Computed values

| crystal | space group | case | theory | remark | result |
|---|---|---|---|---|---|
| monoclinic PbV4O8 | C2/m | - | PBE+U | - | calculated k-mesh bandgap (can be wider than the actual bandgap, values under 0.1 eV given as 0) 0.91 eV |
| tetragonal HfTiCN | P4/mmm | +1.6% axial strain in the [001] direction | PET-OMAD-S (machine-learned potential) | - | lowest optical-branch frequency at the BZ center (negative for an imaginary mode) 214.9 cm-1 |
| rhombohedral Ni3La | R-3m | - | DFT (PBEsol) | doubtful | density of states N(E) averaged over approximately EF ± 0.4 eV 0.821 states/eV per atom |
| rhombohedral ZnSiN2 | R3m | - | SCAN | - | mh* (harmonic average over directions) 0.662 mₑ |
| GeSi7 | Pm | +1.2% uniaxial strain along [001] | rSCAN | - | calculated direct gap Eg,dir 0.639 eV |
| delafossite CuScO2 | R-3m | -1.2% axial strain in the [0001] direction | DFT (PBEsol) | - | ε(0) 13 |
| NiAs-type MoN | P63/mmc | +1% axial strain in the [1-100] direction | MACE-MPA-0 (machine-learned potential) | - | E_strain 1.570 meV atom⁻¹; tension-positive uniaxial stress 5.013 GPa |
| monoclinic NiPt4Mo2Si5 | Pm | +1% axial strain in the [001] direction | DFT (r2SCAN) | - | maximum distance from Mo to its first-shell neighbors 3.061 Å; strain averaged over the two transverse directions -0.343 % |
| tetragonal Al2ScLaO6 | I-42m | - | SevenNet-l3i5+D3(BJ) (machine-learned potential) | without LO-TO splitting | highest Γ-point phonon frequency 740 cm-1 |
| hcp Ir | - | - | TPSS | - | density of states N(E) averaged over approximately EF ± 0.2 eV 1.164 states/eV per atom; mean Fermi speed 5.465 10⁵ m/s |
| orthorhombic Se | Pmma | +1.5% (010) biaxial strain, out-of-plane dimension fixed | DFT (PBEsol) | doubtful | E_strain 3.668 meV atom⁻¹ |
| RuCoNiAl6 | P3m1 | - | MACE-MPA-0 (machine-learned potential) | - | elastic stiffness constant C44 35.07 GPa |
| Sc2Hf3C4P | R3m | - | MACE-MPA-0 (machine-learned potential) | - | bulk elastic modulus 182 GPa |
| monoclinic Ge4Si3C | Cm | under biaxial strain of -1.2% in the (001) plane | DFT (r2SCAN) | - | maximum distance from Si to its first-shell neighbors 2.404 Å; strain perpendicular to the (001) plane 0.779 % |
| rhombohedral VMoHfC2 | R3m | - | PET-OMat-S (machine-learned potential) | - | V/N 12 Å³ per atom |
| Bi2MgSe4 | - | freestanding sheet, same cell size and shape as MgIn2Se4 | DFT (PBEsol) | - | electron affinity 4.5 eV |
| cubic Ir4Co3BaO12 | Im-3 | - | PBE+U | - | E_f -1.4 eV/atom |
| rhombohedral ordered MgSn0.5Si0.5O3 | R3 | under biaxial strain of +3% in the (0001) plane | DFT (PBE) | - | lattice parameter a 5.239 Å; lattice parameter c 13.58 Å; density 4.499 g cm⁻³; avg. NN distance rNN 1.925 Å; shortest O–X distance (X in the first shell) 1.817 Å; maximum distance from O to its first-shell neighbors 2.186 Å |
| Cu3Au-type Pt3Ti | - | under biaxial strain of +0.5% in the (110) plane | DFT (PBEsol) | - | mean Fermi speed 2.743 10⁵ m/s; E_strain 1.059 meV atom⁻¹; average in-plane stress (tensile positive) 2.435 GPa |
| Ta3NbN4 | C2/m | - | DFT (PBEsol) | - | V/N 10 Å³ per atom |
| hexagonal SnHgLi | P63/mmc | - | DFT (PBE) | - | E_f -0.2 eV/atom |
| trigonal ordered Ge0.25Si0.75C | P3m1 | +1.5% (0001) biaxial strain, out-of-plane dimension fixed | GFN1-xTB (tight binding) | - | E_strain 7.790 meV atom⁻¹; average in-plane stress (tensile positive) 6.988 GPa |
| CaCdAsCl | P-6m2 | - | DFT (PBEsol) | doubtful | elastic stiffness constant C44 9.57 GPa; Poisson's ratio (Voigt–Reuss–Hill average) 0.358; speed of sound (longitudinal, polycrystalline) 3.908 km/s; transverse acoustic velocity vT in polycrystalline form 1.836 km/s; Debye temperature from elastic constants 202.8 K |
| trigonal InAl5Sb6 | P31m | under biaxial strain of -2% in the (0001) plane | DFT-LDA | without LO-TO splitting | highest Γ-point phonon frequency 330 cm-1 |